With LDA, we obtain for trigonal Al2AsBi in P3m1, #156 a lowest zone-center optical phonon frequency (negative if imaginary) of 45.44 cm^-1.
With PBEsol, we obtain for trigonal GaAl2P3 in P3m1, #156 (on the lattice of GaAl2As3) a lowest zone-center optical phonon frequency (negative if imaginary) of 88.32 cm^-1, a mean high-frequency relative permittivity of 9.712 and a directionally averaged long-wavelength refractive index of 3.116.
With PBE+D3(BJ), we obtain for monoclinic zirconium chloride in P2/c, #13 (-2.4% biaxial strain in the (010) plane) a lowest zone-center optical phonon frequency (negative if imaginary) of 48.85 cm^-1, a mean high-frequency relative permittivity of 3.467 and a directionally averaged long-wavelength refractive index of 1.862.
Calculations on cubic Cu3HgC in Pm-3m, #221 with MACE-MPA-0 (machine-learned potential) yield a lowest zone-center optical phonon frequency (negative if imaginary) of 81.04 cm^-1.
Calculations on Al3NP2 in P3m1 (on the lattice of Ga3NP2) with r2SCAN yield a lowest zone-center optical phonon frequency (negative if imaginary) of 102.1 cm^-1.
Calculations on hexagonal NiInSn2 in P-6m2, #187 with MACE-MPA-0 (machine-learned potential) yield a lowest zone-center optical phonon frequency (negative if imaginary) of 48.45 cm^-1.
With PBEsol, we obtain for rhombohedral AgCu3O2 in R-3m, #166 a lowest zone-center optical phonon frequency (negative if imaginary) of 80.85 cm^-1.
With PBEsol, we obtain for cubic Cs2IBr in Fm-3m, #225 a lowest zone-center optical phonon frequency (negative if imaginary) of 52.77 cm^-1 and a mean high-frequency relative permittivity of 3.317.
Calculations on a 2D form of BiSbSe3 with PET-MAD-S 1.6+D3(BJ) (machine-learned potential) yield a lowest zone-center optical phonon frequency (negative if imaginary) of 42.53 cm^-1.
With PET-OMAD-S (machine-learned potential), we obtain for Al3B3N4Sb2 in Cm a lowest zone-center optical phonon frequency (negative if imaginary) of -77.96 cm^-1.
With PET-OMat-S (machine-learned potential), we obtain for orthorhombic ZrHfSiGe in Pmmm, #47 a lowest zone-center optical phonon frequency (negative if imaginary) of 86.22 cm^-1.
With rigid-ion Morse (force field), we obtain for rhombohedral MgCoTi2O6 in R3, #146 a lowest zone-center optical phonon frequency (negative if imaginary) of 166.5 cm^-1.
Calculations on Mo2Co in Fm-3m with MACE-MPA-0 (machine-learned potential) yield a lowest zone-center optical phonon frequency (negative if imaginary) of 141.7 cm^-1.
With PBE, we obtain for Sc3La in Fm-3m a lowest zone-center optical phonon frequency (negative if imaginary) of 99.26 cm^-1.
Calculations on rhombohedral HfZr4C2O3 in R-3m, #166 with SevenNet-0 (machine-learned potential) yield a lowest zone-center optical phonon frequency (negative if imaginary) of 34.82 cm^-1.
Calculations on CaF2-type cobalt disilicide (-4.5% biaxial strain in the (001) plane, other dimensions held) with PBEsol yield a lowest zone-center optical phonon frequency (negative if imaginary) of 374.3 cm^-1.
Calculations on hexagonal close-packed nickel (-2.4% biaxial strain in the (11-20) plane) with PBEsol yield a lowest zone-center optical phonon frequency (negative if imaginary) of 150.1 cm^-1.
Calculations on Sr2PbZrO6 in Fm-3m (at 2.5 GPa) with SevenNet-0 (machine-learned potential) yield a lowest zone-center optical phonon frequency (negative if imaginary) of -187.4 cm^-1.
With PBEsol, we obtain for hcp Mg in P63/mmc (-2.4% biaxial strain in the (11-20) plane) a lowest zone-center optical phonon frequency (negative if imaginary) of 127.6 cm^-1.
Calculations on rhombohedral Sb2Se2Te in R3m, #160 (+1.5% biaxial strain in the (0001) plane) with PET-MAD-S 1.6+D3(BJ) (machine-learned potential) yield a lowest zone-center optical phonon frequency (negative if imaginary) of 46.60 cm^-1.
With PBEsol, we obtain for C1b NiMnSb a lowest zone-center optical phonon frequency (negative if imaginary) of 185.7 cm^-1.
Calculations on orthorhombic WMoTe4 in Pmma, #51 (+1% uniaxial strain along [001]) with rVV10 yield a lowest zone-center optical phonon frequency (negative if imaginary) of 21.53 cm^-1.
With PBE+D3(BJ), we obtain for monoclinic TiSnS4 in P2/m, #10 (on the lattice of ZrSnS4) a lowest zone-center optical phonon frequency (negative if imaginary) of -102.3 cm^-1.
With LDA, we obtain for Ca2ZrTiO4S2 in I4mm a lowest zone-center optical phonon frequency (negative if imaginary) of 151.2 cm^-1 and a mean high-frequency relative permittivity of 5.593.